Within r²SCAN, argon hopping between interstitial positions in Al1 Os1 (space group Pm-3m) (at the highest saddle for diffusion in three dimensions, Ar next to 3 Os and 2 Al, host Os displaced off the lattice sites) is found to have a shortest argon-osmium distance of 2.13 Å, a shortest argon-aluminum distance of 2.18 Å, a distance from Ar to the nearest ideal Os lattice site (vacant) of 1.37 Å and an Ar jump distance of 1.59 Å.